First-principles data

rVV10 run on ordered InSe0.5S0.5 (space group Imm2) finished: heat of formation = -0.54 eV/atom
MACE-MPA-0 (machine-learned potential) run on Co2Hf3Si4 (space group C2/m), (110) surface, 7.1 Å film finished: surface energy σ = 2.07 J m-2